First-principles data

crystal  case  method  remark  Arrhenius activation energy of the reaction from the adsorbed state at 400 °C [eV]  log10 of the forward prefactor in s⁻¹ at 400 °C, with the adsorbed state as the initial state  log10[k(400 °C)/s⁻¹] for the adsorbed precursor state reacting  log10 of the reactive sticking probability at 400 °C
methylated amorphous SiO2 with 2.8 × 10¹⁴ Si-CH3/cm² and 1.4 × 10¹⁴ OH/cm² (SiOCH model)  reaction [C4H9O3P]H* + MoCl5 → [C4H9O3P]MoCl4* + HCl at a full inhibitor layer of butylphosphonic acid (bound by BuPO3H2 + OH* → PC4H10O3* + H2O; 0.7 per nm²), 1.45 nm² cell, gas at 10 Pa  transition-state theory on r2SCAN+rVV10  not checked against measurements; one patch of a glass that a learned potential made; the slab may have a lower form; with estimated vibrations  0.93  13.2  6.2  -1.9